Simulation summary

PBE run on Bi2O2S (I4/mmm) finished: density = 8.798 g/cm³, mean distance to the nearest neighbour = 2.511 Å, lattice constant a = 3.871 Å, lattice constant c = 12.14 Å, mean distance from the S site to its 20 nearest neighbours = 3.512 Å